DFT results

Pentakis(dimethylamido)tantalum adsorbed on a full inhibitor layer of acetic acid (bound by AcOH + OH* → C2H3O2* + H2O; 3.4 per nm²) on a-SiO2 (4.1 OH/nm²) (slab cell with a surface area of 1.45 nm²) was studied in HSE06-D3(BJ)//r2SCAN+rVV10 (remark: not checked against measurements; one patch of a glass that a learned potential made; the slab has a lower form), where its energy change on adsorption of the intact molecule (negative if bound) equals -0.70 eV.